[HISS] Cs2GeF2Cl4 [I4/mmm, tetragonal], at 2 GPa: theoretical energy band gap = 4.95 eV
[r2SCAN+D3(BJ)] V3S2Se3Te [Cm]: volume = 20.3 Å^3/atom